{"compound": "tetragonal Cu6Fe2S12Sn3Zn", "space_group": "I-4, #82", "system": "temperature: 300", "method": "Boltzmann equation in the hybrid HSE06", "mean width of the phonons, as a share of their frequency, at 300 K by the Boltzmann equation in HSE06 [%]": 3.30}